Compound & Space group & Case & Theory & Remark & Result \\
\hline
Al3TiO6 & R3, no. 146 & - & optB88-vdW & - & density of states within about 0.4 eV of the Fermi level 0.322 states/eV per atom; spin polarisation near the Fermi level 98.52 %; largest spin moment on one atom 0.878 μB \\
CdI2-type hafnium diselenide & - & atomically thin sheet, 1-layer-thick film & LDA+SOC & - & electron affinity 5.23 eV \\
YCrO3 (yttrium chromite) & Pnma, no. 62 & - & PBE+U & not the ground state & net magnetic moment 0.60 μB per atom \\
olivine LiFeAsO4 & Pnma & - & DFT-PBE & not the ground state & net magnetic moment 0.57 μB per atom \\